Within LDA, Pt3Al (space group P-6m2, hexagonal) is found to have an average DOS within approximately ±0.2 eV of the Fermi level of 0.476 states/eV per atom.

Within WC, rhenium diboride (space group R-3m, rhombohedral) is found to have an average DOS within approximately ±0.2 eV of the Fermi level of 0.287 states/eV per atom.

body-centered tetragonal indium was studied in HSE06, where its average DOS within approximately ±0.2 eV of the Fermi level equals 0.411 states/eV per atom and its avg. Fermi velocity vF equals 16.54 10⁵ m/s.

delta-Pd2Al3 (space group P-3m1, trigonal) (-1% biaxial strain in the (11-20) plane) was studied in PBEsol, where its average DOS within approximately ±0.2 eV of the Fermi level equals 0.234 states/eV per atom, its energy difference ΔE with respect to the unstrained lattice equals 2.685 meV atom⁻¹ and its mean in-plane normal stress in the tension-positive convention equals -2.762 GPa.

Within HSE06, Hf4Cr (space group I4/m, tetragonal) (on the lattice of Hf4W) is found to have an average DOS within approximately ±0.2 eV of the Fermi level of 0.704 states/eV per atom.

ScTaB4 (space group P6/mmm) was studied in rev-vdW-DF2, where its average DOS within approximately ±0.2 eV of the Fermi level equals 0.150 states/eV per atom.

MnPdCuGe2 (space group I-4m2, tetragonal) was studied in LDA, where its average DOS within approximately ±0.2 eV of the Fermi level equals 0.402 states/eV per atom, its electron spin polarization in an energy window around EF equals -5.55 % and its maximum spin magnetic moment on a single atom equals 3.391 μ_B.

Rh3In (space group I4/mmm) (on the lattice of Pd3In) was studied in HSE06, where its average DOS within approximately ±0.2 eV of the Fermi level equals 0.388 states/eV per atom and its avg. Fermi velocity vF equals 3.231 10⁵ m/s.